Crystal & Symmetry & Functional & Remark & Electronic thermal conductivity by Wiedemann Franz at 300 K [W/(m K)] & Bulk over shear modulus & Longitudinal sound speed [km/s] & Transverse sound speed [km/s] & Mean sound speed [km/s] & Debye temperature [K] & Minimum lattice thermal conductivity [W/(m K)] \\
\hline
calcium cobalt ruthenium germanide (CaCoRuGe$_2$) & I$\bar{4}$m2, tetragonal & r²SCAN & metallic, and in good metals electrons carry most of the heat & 26 & 1.86 & 5.17 & 2.89 & 3.22 & 372 & 0.92 \\